Simulation summary

1. Ca3NiAl3Sn2 (No. 189): DFT (r2SCAN) V/N 22.2 Å³ per atom
2. C7H6FNS (No. 2): r2SCAN+rVV10 V/N 10.2 Å³ per atom
3. Hf3RhIr2Al3 (No. 189): DFT (r2SCAN) V/N 16.9 Å³ per atom
4. TlTiF4 (C2/c): r2SCAN+U V/N 15.5 Å³ per atom
5. Y2MgCo5B2 (No. 127): DFT (r2SCAN) V/N 12.9 Å³ per atom
6. La2ScCu2 (No. 127): DFT (r2SCAN) V/N 24.6 Å³ per atom
7. Co6OF11 (No. 1): r2SCAN+U V/N 11.5 Å³ per atom
8. Na2MnTiS4 (No. 10): DFT (r2SCAN) V/N 18.8 Å³ per atom